Computed values

| Compound | Case | Theory | Remark | Result |
|---|---|---|---|---|
| TiN(111) surface with a full O monolayer at bulk-continuation N sites, one in three O present as O-H | reaction Ru(C6H6)(chd) → Ru(C6H6)* + chd (Ru(C6H6)(chd) = (benzene)(1,3-cyclohexadiene)ruthenium), 0.93 nm² supercell | RPBE//r²SCAN+rVV10 | r2SCAN+rVV10 missed its lab check on barriers; crowded by its periodic images; its electronic state is in doubt | surface reaction barrier starting from the adsorbed state 3.32 eV; E_TS − E(separated reactants) 3.50 eV |
| Si(110) at 1 ML H coverage (one H on every top-layer Si) | reaction Si-H* + Hf(MeCp)2Me(OMe) → Si-Me* + HfH(MeCp)2(OMe) (Hf(MeCp)2Me(OMe) = methoxo(methyl)bis(methylcyclopentadienyl)hafnium), 1.25 nm² supercell | HSE06-D3(BJ)//r²SCAN+rVV10 | r2SCAN+rVV10 missed its lab check on barriers | surface reaction barrier starting from the adsorbed state 1.99 eV; E_TS − E(separated reactants) 1.27 eV |
| β-Si3N4(0001) slab with surface densities of 6.0 nm⁻² for Cl and 6.0 nm⁻² for NH | reaction Ru(tmm)(CO)3 → Ru(tmm)(CO)2* + CO (Ru(tmm)(CO)3 = tricarbonyl(trimethylenemethane)ruthenium), 1.50 nm² supercell | r²SCAN+rVV10 | this method missed its lab check on barriers | surface reaction barrier starting from the adsorbed state 1.87 eV; E_TS − E(separated reactants) 1.49 eV |
| OH-terminated monoclinic HfO2(-111) (2.3 terminal and 2.3 bridging OH nm⁻²) | reaction Ru(EtCp)2 → Ru(EtCp)* + EtCp* (Ru(EtCp)2 = bis(ethylcyclopentadienyl)ruthenium), 1.31 nm² supercell | ωB97M-V//r²SCAN+rVV10 | r2SCAN+rVV10 missed its lab check on barriers | surface reaction barrier starting from the adsorbed state 2.90 eV; E_TS − E(separated reactants) 1.69 eV |
| a-SiO2 (4.1 OH/nm²) | reaction C4H7O2* + H2O → nPrCOOH + OH* at a full inhibitor layer of butanoic acid (bound by nPrCOOH + OH* → C4H7O2* + H2O; 3.4 per nm²), 1.45 nm² supercell | ωB97M-V//r²SCAN+rVV10 | r2SCAN+rVV10 missed its lab check on layers' densities and losses; a higher saddle may lie on the way; one patch of a glass that a learned potential made; the slab has a lower form | surface reaction barrier starting from the adsorbed state 0.92 eV; E_TS − E(separated reactants) 0.41 eV |
| clean tungsten (110) surface | reaction C2H5S* → C2H5* + S* at a full inhibitor layer of diethyl disulfide (bound by Et2S2 → 2 C2H5S*; 2.7 per nm²), 1.48 nm² supercell | rev-vdW-DF2//r²SCAN+rVV10 | r2SCAN+rVV10 missed its lab check on layers' densities and losses | reaction barrier 0.26 eV |
| bare a-Al2O3 | reaction Ru(dmbd)(CO)3 → Ru(dmbd)(CO)2* + CO (Ru(dmbd)(CO)3 = tricarbonyl(2,3-dimethylbutadiene)ruthenium), 1.11 nm² supercell | optB88-vdW//r²SCAN+rVV10 | r2SCAN+rVV10 missed its lab check on barriers; one patch of a glass that a learned potential made | surface reaction barrier starting from the adsorbed state 1.11 eV; E_TS − E(separated reactants) -0.21 eV |